Calculated properties

Q: What does r2SCAN give for copper interstitial in amorphous Si₃N₄ (charge -1, Fermi level at the gap centre, ⟨lowest-energy site⟩ averaged over the simulation cells) (remark: not checked against measurements; a learned potential made the glass; the guest binds to a flaw of the glass in some cells)?
A: The incorporation energy with respect to bulk Cu is 1.57 eV and the solution energy relative to an isolated Cu atom is -2.32 eV.

Task: estimate the r2SCAN result for La-doped tetragonal (P42/nmc) ZrO₂ with La on 6.25% of cation sites and compensating vacancies on 1.56% of O sites (Zr₃₀La₂O₆₃ SQS supercell, one configuration, matched to the polar phase's (001) plane at -2% biaxial strain, own lowest-energy orientation) (remark: not checked against measurements; the tetragonal cell is distorted, and is tetragonal only on average).
Answer: shortest edge length of the pseudo-cubic unit cell 4.997 Å, intermediate pseudo-cubic cell parameter 5.211 Å and maximum pseudocubic lattice parameter 5.298 Å

Q: What does LC-ωPBE-D3(BJ)/SMD//B3LYP-D4 give for the oxidation of the Si–Si bond in the silicon cluster model SiH₂(SiH₃)-SiH₃ by HO₂⁻ in aqueous solution (with 3 extra water molecules treated explicitly, 1 mol L⁻¹ etchant, oxidation via a multistep mechanism) (remark: this method missed its lab check)?
A: The ΔG of the reactant complex vs. separated reactants (25 °C) is 29.6 kJ/mol, the G_rel of the 1st TS (forming Si–O bond, 25 °C, zero at separated reactants) is 33.0 kJ/mol, the Gibbs free energy of the intermediate (bond intact) relative to the separated reactants at 25 °C is 26.0 kJ/mol, the relative free energy ΔG of transition state 2 (Si–O formation with rupture of Si–Si and O–O) at 25 °C with the separated reactants taken as zero is 72.5 kJ/mol and the ΔG of the product complex vs. separated reactants (25 °C) is -482.7 kJ/mol.

Task: estimate the transition-state theory on RPBE//r²SCAN+rVV10 result for the etch step (*Si)Ge(OH)3 + HCl(g) → *SiH + GeCl(OH)3(g) (HCl breaking the last Ge-Si back bond) on Si(111):H (1 H per top Si) (cell area 1.15 nm²) (remark: r2SCAN+rVV10 missed its lab check on barriers).
Answer: log10 of the elementary-step rate per free surface site in s⁻¹ from the gas at p = 1 Torr and T = 25 °C -27.8, log10 of the elementary-step rate per free surface site in s⁻¹ from the gas at p = 1 Torr and T = 250 °C -15.3, log10 of the elementary-step rate per free surface site in s⁻¹ from the gas at p = 1 Torr and T = 600 °C -8.5 and log10 of the rate constant in s⁻¹ for reaction from the adsorbed state at 25 °C -19.3

Q: What does PBEsol (partly with r²SCAN force constants) + T-matrix give for I on P's site in zinc-blende InP in F-43m (charge +2) (remark: not checked against measurements; the defect's scattering is probably a little low; a weak resonance can come from the cell's size)?
A: The phonon-scattering resonance frequency f_res is 1.3 THz.

Q: What does r2SCAN give for LaB₆ (lanthanum hexaboride) in #221 (at the r2SCAN equilibrium geometry)?
A: The v_F (Fermi-surface average) is 10.3 ×10⁵ m/s.

Task: estimate the r²SCAN-D4/SMD//B3LYP-D4 with no outer waters result for the aqueous complexation reaction [Cu(H₂O)₆]2+ + C₂H₃N₃ = [Cu(C₂H₃N₃)(H₂O)₅]2+ + H₂O (ligand, in any protonation state: 1,2,3-triazole) (remark: the same calculation in ωB97M-V/SMD missed its lab check; the method's mean absolute error on like measurements is 8.8 log units).
Answer: log10 K_assoc at T = 25 °C 4.3

Q: What does rev-vdW-DF2//r²SCAN+rVV10 give for the reaction CoCp(CO)2 → Co(C5H5)(CO)* + CO* (CoCp(CO)2 = dicarbonyl(cyclopentadienyl)cobalt) at a full inhibitor layer of butanethiol (bound by BuSH → C4H9S* + ½ H2; 5.7 per nm²) on bare ruthenium(0001) (surface cell area 1.57 nm²) (remark: not checked against measurements; a spectator ligand has slipped on or left its metal; the inhibitors move aside, over an unknown barrier)?
A: The ΔE, separated reactants → adsorbed products is 2.14 eV.

Q: What does PBEsol give for the band of the Si-H stretch of SiH bonded to Ge and two Si (one mode per cell) at the reacting site after the step AsH3(g) → AsH2* + H* (at the two atoms of one dimer (bare Si and bare Si)) on clean Si0.5Ge0.5(001)-2×1 (2.5 nm² surface cell) (remark: not checked against measurements; the product may have lower forms)?
A: The IR intensity per cell with the field normal to the surface is 12 km/mol.

Task: estimate the HSE06 result for nitrogen vacancy near the Si₂N₂O/Si(001) interface (0.4 Å deep on the Si side of interface 2, 3 Si bonds at the site) (remark: one site in one model; one charge is only metastable; the carrier is trapped on other atoms nearby; this method missed its lab check).
Answer: vertical transition level relative to the Si valence band maximum, q = +3 → +2 -0.26 eV, lattice relaxation energy following the vertical +3 → +2 transition 0.31 eV and mass-weighted atomic displacement on charge capture or emission, ΔQ (+3/+2) 2.0 amu^½ Å

Q: What does binary-encounter-Bethe (BEB) theory on Hartree-Fock orbitals with an ωB97M-V threshold give for gaseous Mo(CO)(PH3) (name: carbonyl(phosphine)molybdenum) (remark: not checked against measurements; Hartree-Fock's electronic state may differ from DFT's; a ground state's spin is unsure)?
A: The electron-impact total ionization cross section (TICS) at 8 eV is 0.455 Å², the electron-impact total ionization cross section (TICS) at 10 eV is 1.41 Å², the electron-impact total ionization cross section (TICS) at 12 eV is 2.48 Å², the electron-impact total ionization cross section (TICS) at 15 eV is 4.15 Å², the electron-impact total ionization cross section (TICS) at 20 eV is 7.22 Å² and the electron-impact total ionization cross section (TICS) at 30 eV is 11.1 Å².

Task: estimate the r²SCAN on HSE06 geometries result for a sodium-on-gallium substitution (Na_Ga) in β-gallium oxide (charge -1, spin 1/2, on the Ga site with 6 O at a mean 2.00 Å, about C1 symmetry, nucleus: O with 2 Ga at 1.77 to 1.78 Å and 1 Na at 2.11 Å, 3.18 Å from the atom with the most spin) (remark: the sign means little, as η is near 1).
Answer: nuclear quadrupole coupling constant of ¹⁷O -4.81 MHz

Task: estimate the r²SCAN on HSE06 geometries result for the magnesium–hydrogen complex (Mg_Si–Hᵢ) in 4H-silicon carbide (4H polytype, charge +1, spin 1, on the quasi-cubic site of Si, about Cs symmetry, nucleus: C with 3 Si at 1.85 to 1.87 Å and 1 Mg at 2.13 Å, with the most spin, mean of 2 alike) (remark: in a test radical the isotropic part was over 25% off the all-electron value).
Answer: isotropic ¹³C hyperfine coupling constant 27.3 MHz and ¹³C anisotropic hyperfine parameter b (A∥ = a + 2b) 18.3 MHz

Task: estimate the r²SCAN+rVV10 result for a C atom (bonded to H and 2 C, and to Mo of the surface) of intact adsorbed CoCp2 on clean (110) surface of molybdenum (adsorbed at an areal density of 0.89/nm²) (remark: partly dissociated, with a bond stretched by over 18%).
Answer: r(C-H) 1.08 Å, minimum bond distance r_min(C–C) 1.45 Å, max. C-C bond distance 1.47 Å, adsorbate–surface C–Mo bond length 2.24 Å and height above the topmost non-hydrogen atom of the adsorbate-free surface 2.3 Å

Q: What does r2SCAN give for Mg and Hf co-doped wurtzite AlN (8.33% and 8.33% of cation sites, respectively) (σ = 0, single SQS configuration, Al₄₀Mg₄Hf₄N₄₈) (remark: the same calculation in r2SCAN+rVV10 missed its lab check)?
A: The ion-clamped dielectric constant perpendicular to c is 4.47 and the out-of-plane optical dielectric constant (parallel to c) is 4.72.

Q: What does HSE06 + transition-state theory with a kT/h prefactor give for an O vacancy near the interface of amorphous SiO2 on amorphous InGaZnO4 (model 2) (0.4 Å into the amorphous SiO2 from interface 1, total charge +2, reaction: H in the O vacancy + H on a nearby anion → the vacancy + H2) (remark: one path at one site in one model; no saddle lies above both ends; not checked against measurements)?
A: The decadic logarithm of the forward rate constant in 1/s, corrected for zero-point energy, at 125 °C is -9.1 and the decadic logarithm of the forward rate constant in 1/s, corrected for zero-point energy, at 400 °C is 0.1.